According to r2SCAN+rVV10, Nb2Co3Ge (space group P6_3/mmc, hexagonal) has an elongation of the equilibrium crystal habit of 1, an ECS flatness of 1.05, a weighted surface energy of the Wulff shape of 2.731 J/m², a formation energy of a 5 nm nanoparticle of 0.025 eV per atom and an ECS sphericity of 0.98. According to HSE06+D3, Al4(P2S6)3 (space group C2) has a density ρ of 2.65 g cm⁻³ and an energy above the lowest-energy combination of other phases of -34 meV atom⁻¹. At the r2SCANh level, Ag16MgBe7Ge8S32 (space group I-4, tetragonal) shows a calculated band gap E_g of 2.62 eV. At the r2SCAN+rVV10, against HSE06's band edges level, V on Ge's site in PdGeS3 (space group C2/m) shows a donor ionization energy ΔE_D from the conduction band edge of 1.76 eV, an acceptor ionisation energy (E_A − E_V) of 1.63 eV and an energy separation between the deepest defect level and the nearest band edge of 0.60 eV. At the r²SCAN level, MgPd2Au (space group I4/mmm, tetragonal) shows an enthalpy of formation of -0.54 eV per atom. According to r2SCAN+rVV10, Cu2ZnIn2S5(105) (space group I-42d, tetragonal) has a specific surface energy of 0.77 J/m². According to r²SCAN, Pr2NiGe3 (space group P6/mmm, hexagonal) has a mean energy for a set of vacant lattice sites of 1.85 eV. At the r²SCAN level, Hf5Sn2 (space group R-3m, rhombohedral) (remark: the magnetic order is undecided) shows a largest local moment of 0.28 μ_B, a J_s of 0.00 T, a spin polarization ratio at the Fermi energy (absolute value) of 0.00 % and an energy by which FM order is favored over the best competing order of -2 meV per magnetic atom.